Computed values

r2SCAN+rVV10 gives C2 N2 S3 (space group Pnma) a mass per unit volume of 1.90 g/cm^3 and an E_coh per atom of 4.44 eV atom⁻¹.

r2SCAN+rVV10 predicts that hexagonal GeSb4Te7 has a mass per unit volume of 6.35 g/cm^3, an energy relative to competing phases of 2 meV atom⁻¹ and an E_coh per atom of 2.85 eV atom⁻¹. Experimentally, it has a density of 6.503 g/cm³ (trigonal, calculated from lattice parameters).

r2SCAN+U gives Sr3RuO6 (space group R-3) a mass per unit volume of 4.84 g/cm^3 and an energy relative to competing phases of 79 meV atom⁻¹.

r²SCAN predicts that CsCl-type CaTl (space group Pm-3m) has a mass per unit volume of 7.09 g/cm^3, an energy relative to competing phases of -66 meV atom⁻¹, an E_coh per atom of 2.62 eV atom⁻¹ and a total density of states (TDOS) at EF of 0.44 per eV per atom.

r²SCAN gives alpha-BaAlF5 a mass per unit volume of 4.59 g/cm^3, an energy relative to competing phases of -6 meV atom⁻¹ and an E_coh per atom of 5.50 eV atom⁻¹. In the lab, it shows a density of 4.53 g/cm³ (α, orthorhombic, powder).

r2SCAN+U predicts that TlCu(CO3)(OH) (space group P6_3/m) has a mass per unit volume of 5.45 g/cm^3 and an energy relative to competing phases of 3 meV atom⁻¹.

r²SCAN predicts that Sb3 Sm1 V1 (space group Pbcm) (non-spin-polarized) has a mass per unit volume of 7.71 g/cm^3 and a total density of states (TDOS) at EF of 0.53 per eV per atom.

r²SCAN predicts that NdZnSn (space group P63/mmc) has a mass per unit volume of 7.32 g/cm^3, an energy relative to competing phases of -86 meV atom⁻¹ and a total density of states (TDOS) at EF of 0.17 per eV per atom.

r²SCAN predicts that DyPdIn (space group P-62m) has a mass per unit volume of 9.84 g/cm^3, an energy relative to competing phases of -38 meV atom⁻¹ and a total density of states (TDOS) at EF of 0.78 per eV per atom.

r²SCAN gives Al10 Mn3 (space group P6_3/mmc) a mass per unit volume of 3.75 g/cm^3, an energy relative to competing phases of -12 meV atom⁻¹, an E_coh per atom of 3.72 eV atom⁻¹ and a total density of states (TDOS) at EF of 0.33 per eV per atom. When it is measured, the density is 3.708 g/cm³ (X-ray).

r2SCAN+rVV10 predicts that antimonselite (Sb2Se3) has a mass per unit volume of 5.72 g/cm^3, an energy relative to competing phases of -51 meV atom⁻¹ and an E_coh per atom of 3.01 eV atom⁻¹. Experimentally, it has a density of 5.81 g/cm³ (orthorhombic) and a cohesive energy of 2.82 eV per atom (heats of formation).

r²SCAN gives H6 Hf2 Li1 (space group I4/mmm) a mass per unit volume of 8.03 g/cm^3, an energy relative to competing phases of -3 meV atom⁻¹, an E_coh per atom of 3.65 eV atom⁻¹ and a total density of states (TDOS) at EF of 0.10 per eV per atom.